Calculated properties

Crystal	Symmetry	Method	Magnetic moment [μB/atom]
Pd₅GeSb	P4/mmm, tetragonal	vdW-DF-cx	0.00